{"formula": "galena (lead sulfide)", "xc": "MGGAC", "calculated bandgap [eV]": 0.76, "experimental value": "band gap 0.41 eV (bulk)"}
{"formula": "Zn3GaAlO6", "sg": "R3m", "xc": "LDA", "average volume per atom [Å^3/atom]": 10.6}
{"formula": "In2MgRh3", "sg": "P-3m1", "xc": "PBEsol", "density of electronic states g(E) within roughly 0.4 eV on either side of the Fermi level [states/eV per atom]": 0.269, "isotropic shear modulus μ (Hill approximation) [GPa]": 78.77, "VRH Young's modulus [GPa]": 203.6, "maximum phonon frequency at Γ (simulation cell) [cm^-1]": 281.6, "ΔH_mix relative to RhIn (Pm-3m) and RhMg (Pm-3m) [meV/atom]": -104.6, "Poisson's ratio (Voigt–Reuss–Hill average)": 0.292}
{"formula": "Cd4SSe2Te", "sg": "P-4m2", "xc": "B1WC", "calculated bandgap [eV]": 1.24}